Q: What does PBE give for KAlMo2O8 [P-3m1] (-2.4% biaxial strain in the (0001) plane)?
A: The perpendicular strain ε⊥ along the (0001) normal is 2.364 %.

Q: What does PBEsol give for trigonal YAlN2 [P3m1, no. 156] (biaxial ε∥ = -1.6%, (0001) plane)?
A: The perpendicular strain ε⊥ along the (0001) normal is 1.774 %.

Q: What does PBE give for trigonal ZrTa5C6 [P-3m1, no. 164] (biaxial ε∥ = -2%, (0001) plane)?
A: The perpendicular strain ε⊥ along the (0001) normal is 1.418 %.

Q: What does PBEsol give for trigonal CdZnO2 [P3m1, no. 156] (biaxial ε∥ = +2%, (0001) plane)?
A: The perpendicular strain ε⊥ along the (0001) normal is -2.036 %.

Task: estimate the PBEsol result for Sc2AlGaO6 [R3] (+2.4% biaxial strain in the (0001) plane).
Answer: perpendicular strain ε⊥ along the (0001) normal -1.981 %

Task: estimate the PBEsol result for Al2Cu [P-3m1] (-2% biaxial strain in the (0001) plane).
Answer: perpendicular strain ε⊥ along the (0001) normal 1.035 %

Task: estimate the PBE+D3(BJ) result for hexagonal MoWS4 [P-6m2, no. 187] (biaxial ε∥ = +2%, (0001) plane).
Answer: perpendicular strain ε⊥ along the (0001) normal -0.646 %

Q: What does PBE give for hcp Co [P63/mmc] (+1.6% biaxial strain in the (0001) plane)?
A: The perpendicular strain ε⊥ along the (0001) normal is -0.841 %.

Task: estimate the PBE result for rhombohedral ZrNb3C4 [R-3m, no. 166] (biaxial ε∥ = -1.5%, (0001) plane).
Answer: perpendicular strain ε⊥ along the (0001) normal 1.001 %

Q: What does PBE give for hexagonal WMoN2 [P63/mmc, no. 194] (biaxial ε∥ = -0.75%, (0001) plane)?
A: The perpendicular strain ε⊥ along the (0001) normal is 0.418 %.

Task: estimate the PBE result for trigonal LaLuY2O6 [P3m1, no. 156] (biaxial ε∥ = -1.5%, (0001) plane).
Answer: perpendicular strain ε⊥ along the (0001) normal 1.709 %

Q: What does PBE give for trigonal MgCdZnTe3 [P3m1, no. 156] (biaxial ε∥ = +0.5%, (0001) plane)?
A: The perpendicular strain ε⊥ along the (0001) normal is -0.346 %.